Computed values

Crystal	Space group	System	Method	Formation energy with respect to competing phases (LDA) [meV per atom]
Fe2CuGe2	Pmma	compare: mixture	LDA against the same mixture relaxed again	-142
HfTaC2	R-3m	compare: mixture	LDA against the same mixture relaxed again	-14